Simulation summary

PBEsol run on hexagonal Mn₅Ni (P6̄2m) finished: calculated E_g = 0.0 eV